Simulation summary

DD-PBE0 on HSE06 geometries predicts that Ti on La's site in hexagonal La2O3 [P-3m1] (charge +2, spin 1/2, about Cs symmetry, nucleus: La with 7 O at 2.33 to 2.76 Å, 2.76 Å from the atom with the most spin, mean of 2 alike) has an integrated spin magnetization in the atom's Voronoi volume of -0.004 electrons.

PBEsol on HSE06 geometries gives the complex formed by a silicon-on-hafnium substitution and a silicon-on-hafnium substitution (Si(Hf)–Si(Hf)) in ordered Hf0.5Zr0.5O2 [Pc, monoclinic] (polar orthorhombic phase, Hf and Zr in alternate (001) planes, charge +1, spin 1/2, about C1 symmetry, nucleus: Si with 4 O at 1.64 to 1.67 Å, part of the defect, 2.88 Å from the atom with the most spin) (remark: a lower, rearranged state exists) an integrated spin magnetization in the atom's Voronoi volume of -0.002 electrons.